r2SCAN+rVV10 run on clean Mo(110) surface, surface Mo atom (bonded to 10 Mo, and to Hf of the adsorbate; level with the adsorbate-free surface's top heavy atom) beside the adsorbed product of the step HfCl4 → HfCl3* + Cl*, θ = 0.89 nm⁻² (remark: the product may have lower forms) finished: minimum Mo–Mo bond length = 2.64 Å, upper end of the Mo–Mo bond-length range = 3.21 Å, Mo–Hf bond length to the adsorbate = 2.75 Å